At the LDA level, hexagonal Pd2Ge in P-62m, no. 189 shows an electronic DOS in a window of about ±0.2 eV centered on the Fermi energy of 0.232 states/eV per atom.

At the SOGGA level, As2Te5 in C2/m (+2% biaxial strain in the (100) plane) shows an electronic DOS in a window of about ±0.2 eV centered on the Fermi energy of 0.157 states/eV per atom.

According to r²SCAN, Fe5Co2Ni in I4/mmm (+1% biaxial strain in the (001) plane) has a perpendicular strain ε_⊥ along the (001) normal of -1.032 %.

According to GGA-PBEsol, monoclinic Sc2Fe2CSn2 in C2/m, no. 12 (antiferromagnetic order between adjacent (010) planes) has an average volume per atom of 16 Å^3/atom.

At the MS2 level, tetragonal Pt2MnTi in P4/mmm, no. 123 (at the lattice parameters of ZrMnPt2) (remark: doubtful) shows a total magnetic moment per atom of 0.7 Bohr magnetons per atom.

At the SOGGA level, TaCo in Pm-3m (-2% biaxial strain in the (001) plane) (remark: not the ground state) shows an electronic DOS in a window of about ±0.2 eV centered on the Fermi energy of 1.371 states/eV per atom, a Fermi velocity averaged over the Fermi surface of 3.091 10⁵ m/s, a spin polarisation near the Fermi level of -10.69 %, a largest atomic spin magnetic moment of 0.938 μ_B, a magneto-crystalline anisotropy energy per atom (positive values indicate an easy axis) of 0.488 meV atom⁻¹ and a MCA energy density (+ easy axis, − easy plane) of 5.623 MJ/m³.

At the DD-RSH-CAM level, Ruddlesden-Popper ZrBa2O4 in I4/mmm, no. 139 ([001]–[100] shear strain: +1.5%) shows a calculated energy gap of 5.8 eV.

According to GGA-PBEsol, monoclinic Sn4CoPd2 in C2/m, no. 12 has an average volume per atom of 19 Å^3/atom.

According to GGA-PBEsol, orthorhombic Pd11Mn in Immm, no. 71 (FM) has an electronic DOS in a window of about ±0.4 eV centered on the Fermi energy of 1.456 states/eV per atom, a spin polarisation near the Fermi level of 9.02 % and a largest atomic spin magnetic moment of 3.880 μ_B.

At the GGA-PBEsol level, tetragonal Fe3Pt4Co in I4/mmm, no. 139 (remark: not the ground state; doubtful) shows a formation energy from the elements of -0.2 eV/atom.

According to GGA-PBEsol, cubic NiLuLiGe in F-43m, no. 216 (at the lattice parameters of LiLuNiSi) has a m_h* (harmonic average over directions) of 0.316 m₀ and a largest atomic spin magnetic moment of 0.000 μ_B.

According to mTASK, orthorhombic CdPb3SSe3 in Imm2, no. 44 (+2% [100] uniaxial strain) has a m_h* (harmonic average over directions) of 0.269 m₀.